Formula & Case & Theory & Remark & Thermodynamically stable charge state for all Fermi levels in the gap of amorphous In$_{2}$O$_{3}$ [e] \\
\hline
oxygen vacancy near the a-HfO$_{2}$/a-In$_{2}$O$_{3}$ interface & 4.2 Å deep in the a-HfO$_{2}$ layer measured from interface 2, bonded to 3 Hf & TASK & one site in one model; shallow levels aren't counted; a lower structure may be missing & 2 \\